First-principles data

* ZrPdAl (P6̄2m, no. 189): r2SCAN EFG V_zz (Zr) 3.22 ×10²¹ V/m², zirconium electric field gradient (EFG) asymmetry parameter 0.39, modulus of the zirconium nuclear quadrupole coupling e²Qq/h 13.7 MHz, maximum zirconium nuclear quadrupole resonance (NQR) frequency 4.00 MHz, EFG V_zz (Al) 0.81 ×10²¹ V/m², aluminum electric field gradient (EFG) asymmetry parameter 0.70
* LiCu₂BP₂O₈(OH)₂ (C2/c, no. 15): HSE06 calculated smallest valence-to-conduction band separation at the same k-point 4.26 eV